First-principles data

compound	experiment	functional	remark	result
P-3m1 MgBe2N2(10-11) on Fm-3m MgO(100)	-	r2SCAN+rVV10	-	work of separation 1.70 J/m²; shortest distance across 1.70 Å; interface dipole 1.34 eV
cubic BaS (100) on rhombohedral RbNdSe2 (10-14)	-	r2SCAN+rVV10	-	work of separation 0.878 J/m²; shortest distance across 2.95 Å; interface dipole -0.760 eV
Fm-3m NaBr(110) on I-42d ZnSnAs2(110), fit 2	-	r2SCAN+rVV10	-	work of separation 0.604 J/m²; shortest distance across 2.82 Å; interface dipole -0.956 eV
Fm-3m NaCl(100) on P4/mmm K2PdCl4(111)	-	r2SCAN+rVV10	-	work of separation 0.183 J/m²; shortest distance across 2.62 Å; interface dipole -0.274 eV
cubic BeSe (110) on monoclinic ScAl3N4 (010) [wurtzite (11-20)]	-	r2SCAN+rVV10	-	work of separation 1.12 J/m²; shortest distance across 1.57 Å; interface dipole 1.73 eV
Pt(111) on MgO(001) (rock salt structure)	Pt on MgO: work of adhesion 1.51 J/m² ((100) face, solid metal particles, ultrahigh vacuum, GISAXS particle shape)	r2SCAN+rVV10	this method failed a lab check: a work of adhesion's change between two substrates	work of separation 1.02 J/m²; work of adhesion (at most twice the metal's surface energy) 1.02 J/m²; contact angle 121 degrees
Im-3m Fe(110) on P-1 Fe3Al2Si3(001)	-	r2SCAN+rVV10	this method failed a lab check: work of separation	work of separation 4.84 J/m²
rhombohedral KNdTe2 (10-14) on rhombohedral KErTe2 (10-14)	-	r2SCAN+rVV10	-	work of separation 0.809 J/m²; shortest distance across 3.10 Å; interface dipole -0.116 eV
R-3m Ti8C5(0001) on P63mc AlN(0001)B, fit 3	-	r2SCAN+rVV10	this method failed a lab check: work of separation	work of separation 6.48 J/m²
trigonal SnS2 (0001) on trigonal SrSb2O6 (11-20)	-	r2SCAN+rVV10	-	work of separation 0.282 J/m²; shortest distance across 2.93 Å; interface dipole -0.103 eV
Fm-3m NdSb(100) on Fm-3m KCl(100), fit 2	-	r2SCAN+rVV10	this method failed a lab check: work of separation	work of separation 0.262 J/m²
bcc Cs (110) on β-MoTe2 (001)	-	r2SCAN+rVV10	-	work of separation 0.773 J/m²; shortest distance across 3.60 Å; contact potential -2.63 eV
tetragonal CuInS2 (110) on tetragonal MgAs4 (100)	-	r2SCAN+rVV10	-	work of separation 0.719 J/m²; shortest distance across 2.36 Å; interface dipole 0.510 eV
hexagonal YGa2 (0001) on TiO2 (101) [I4_1/amd]	-	r2SCAN+rVV10	this method failed a lab check: work of separation	work of separation 2.57 J/m²
cubic LiCl (100) on antifluorite Na2Te (111)	-	r2SCAN+rVV10	-	work of separation 0.227 J/m²; shortest distance across 2.69 Å; interface dipole 0.284 eV
cubic ZnSe (110) on perovskite NdGaO3 (100), fit 2	-	r2SCAN+rVV10	-	work of separation 1.31 J/m²; shortest distance across 1.99 Å; interface dipole 1.18 eV